Simulation summary

Bi_Si at a Lomer edge dislocation in Si (Fd-3m, no. 227) (Burgers vector 1/2⟨110⟩, line along ⟨110⟩, glide plane (001), core structure: 5/7 ring, one defect per 15.4 Å of line) was studied in HSE06 on r²SCAN geometries (remark: not checked against measurements; the crystal between the cell's cores is strongly sheared), where its most stable charge state at the dislocation core with the Fermi level at mid-gap equals 1 e, its ground-state charge of the defect in bulk material away from the dislocation, EF at the middle of the band gap equals 1 e and its charge transition level ε(+1/0) at the dislocation core, relative to the bulk VBM equals 0.67 eV.
Within PBEsol on r²SCAN geometries, a single Na impurity atom in low-density glassy SiO2 (εF = Eg/2, referenced to the VBM) (remark: not checked against measurements; the glass is a bond-switching model) is found to have a most stable charge state of 1 e.